Simulation summary

Compound & Case & Functional & Remark & Effective coordination number of O & Mean bond length of O [Å] \\
\hline
tetragonal (P42/nmc) HfO2 with La on 12.5% of the cation sites and W on 6.25% of the cation sites & stress-free, one quasi-random Hf26La4W2O64 cell & r2SCAN+rVV10 & the tetragonal cell is distorted, and is tetragonal only on average & 3.0 & 2.112 \\